Task: estimate the LDA result for ordered Ba₀.₅Sr₀.₅ (P3̄m1).
Answer: DOS near EF (about ±0.2 eV) 1.631 states/eV per atom and Fermi-surface average of vF 1.858 10⁵ m/s

Q: What does HSE give for a film with its surfaces parallel to the (100) planes of Ag₄Zn₅ (approximately 8 Å thick, {110} in cubic notation, with magnesium replacing the outermost silver) (remark: doubtful)?
A: The DOS near EF (about ±0.2 eV) is 0.288 states/eV per atom.

Task: estimate the HSE result for the (110) surface of CaMgYZn (F-43m) (7.8 Å film).
Answer: DOS near EF (about ±0.2 eV) 0.856 states/eV per atom

Q: What does LDA give for MgAgCu (P4/nmm)?
A: The DOS near EF (about ±0.2 eV) is 0.311 states/eV per atom.

Task: estimate the GAM result for the Au₅Zn₂ (001) surface (C2/c) (slab thickness = 11.0 Å).
Answer: DOS near EF (about ±0.2 eV) 0.290 states/eV per atom

Task: estimate the HSE result for Zr₂Zn₂GaAl (P6̄m2).
Answer: DOS near EF (about ±0.2 eV) 0.276 states/eV per atom

Task: estimate the GGA-PBEsol result for the (010) surface of PtNiGe2 (P21/m) (5.4 Å film).
Answer: DOS near EF (about ±0.2 eV) 0.534 states/eV per atom

Task: estimate the r²SCAN result for the Sr₂AgZn (010) surface (Amm2) (slab thickness = 4.5 Å).
Answer: DOS near EF (about ±0.2 eV) 0.754 states/eV per atom